First-principles data

ordered InSe0.75S0.25 (P3m1), Br_Se (site 3 of 3), doped with 8.33% bromine / DFT-HSE06 / computed occupied-unoccupied gap 0.000 eV
Sn3Ge2Se10 (C2/m), sheet, 1 layer / r2SCAN+D3(BJ) / ionisation energy 6.12 eV
Pd2NiAu3Sn6 (C2/m) / DFT-PBEsol / elastic-constant Debye temperature TD 209.9 K
CdHg3ZnTe5 (Imm2), (100) surface, 6.8 Å film / DFT-HSE06 / computed band gap Eg 1.53 eV
ordered Hf0.5Zr0.5SSe (Cm), two-dimensional (2D) nanosheet, number of layers: 2 / HSE06+D3 / computed direct gap Eg,dir 1.497 eV
GdScGe (I4/mmm), (001) surface, 15.5 Å film / DFT-r2SCAN (remark: doubtful: it includes the strain energy of another functional's geometry) / surface energy σ 0.91 J m-2
La2Ru3Co (R-3m) / PBEsol+DMFT / largest lasting magnetic moment of any d shell in the paramagnetic regime 0.721 μB / largest instantaneous d-shell moment m_inst 1.611 μB
Mg2Cd3HgTe6 (P-4m2), In_Mg, sublattice concentration 1/8 / DFT-r2SCAN (remark: doubtful) / substitution energy 1.85 eV
Y2BiO2 (I4/mmm) / DFT (LDA) / DOS within ~0.4 eV of EF 0.136 states/eV per atom
PbCd2SeTe2 (Cm) / PET-OMat-S+D3(BJ) (machine-learned potential) / volume per atom 35.9 Å3/atom
LaIr2GaGe (P4/nmm) / PET-OMat-S (machine-learned potential) / Hill-averaged shear modulus GH 41.12 GPa / polycrystalline Young's modulus (Hill) 112.3 GPa / c11 187.8 GPa / c12 113.6 GPa / c13 116.2 GPa / c33 188.6 GPa
V4MoPt5 (P4/mmm) / DFT-HSE06 / DOS within ~0.4 eV of EF 0.479 states/eV per atom
FeRhCu2 (I-4m2), (100) face, 5.5 Å thick film / DFT-r2SCAN / computed band gap Eg 0.00 eV
AuSe6Br2 (P-1) / rVV10 (remark: doubtful: the average over energy may be far from the value at the Fermi level itself, and can even change the other way) / DOS within ~0.4 eV of EF 0.331 states/eV per atom
Ge4Si3 (Cm) / DFT-r2SCAN / cell parameter a 17.14 Å / unit cell dimension b 3.941 Å / unit-cell parameter c 9.625 Å
ordered Sr0.5Ca0.5ZrO3 (Pmn21) / DD-r2SCANH / absorption edge at α = 10 μm⁻¹ 6.645 eV / 589 nm reflectivity 10.30 % / refractive index n (λ = 589 nm) 1.945 / optical constant k at λ = 589 nm 0.000 / refractive index n (λ = 193 nm) 2.528 / optical constant k at λ = 193 nm 0.017
Au5Cu4Ga2 (C2/m), (001) face, 9.6 Å thick film / DFT-PBEsol / surface energy σ 1.04 J m-2
NbW3Se4Te4 (P3m1) / DFT-HSE06 (remark: doubtful) / DOS within ~0.4 eV of EF 0.201 states/eV per atom
MgRh2 (P63/mmc), (10-10) face, 8.8 Å thick film / DFT-HSE06 (remark: doubtful: it includes the strain energy of another functional's geometry) / surface energy σ 1.65 J m-2
Nb5Pt (P-1) / DFT-HSE06 / computed band gap Eg 0.00 eV
Li2BaSiSSe3 (Cm) / HSE12s / harmonic average of the effective mass of holes over crystal directions 0.706 mₑ
2H-GaP, Co_Ga, sublattice concentration 1/18 / BEEF-vdW / M_tot per cell 1.999 μB / largest local magnetic moment (spin contribution) 1.548 μB
Ti2GaSi3 (Amm2) / PET-OMAD-S (machine-learned potential) / Hill-averaged shear modulus GH 97.30 GPa / polycrystalline Young's modulus (Hill) 232.7 GPa / Poisson's ratio νH in the Hill approximation 0.196 / aggregate compressional wave velocity VP 7.290 km/s / polycrystalline shear wave velocity 4.484 km/s / elastic-constant Debye temperature TD 607.2 K
lisiguangite (CuPtBiS3) / r2SCAN+D3(BJ)-ATM+SOC / computed band gap Eg 0.59 eV